## Dy2O3 [Ia-3], Cr on Dy's site, on the 8a site with 6 O neighbours at a mean 2.28 Å
DD-RSH-CAM results
minimum Cr–O interatomic distance in charge state +3: 1.72 angstrom
chromium displacement from the lattice site in the +3 charge state: 0.31 angstrom
minimum Cr–O interatomic distance in charge state +2: 1.84 angstrom
chromium displacement from the lattice site in the +2 charge state: 0.17 angstrom
minimum Cr–O interatomic distance in charge state +1: 1.92 angstrom
chromium displacement from the lattice site in the +1 charge state: 0.00 angstrom